Computed values

| Compound | Case | Functional | Remark | Ground-state q$_{Bader}$(Cu) [e] | Bader charge on Cu in the core-hole state, including the charge of the hole [e] | max–min spread in initial-state Cu 2p3/2 chemical shifts among like atoms [eV] |
|---|---|---|---|---|---|---|
| clean (111) surface of copper | surface Cu atom (bonded to 9 Cu, and to C of the adsorbate; 0.1 Å above the adsorbate-free surface's top heavy atom; one of 3 alike) beside reacted Fe(CO)5 (split into C4FeO4 (on Cu) and CO (on Cu)), coverage 1.14 per nm² | r²SCAN on r²SCAN+rVV10 geometries | other products may be lower | 0.10 | 0.56 | 0.17 |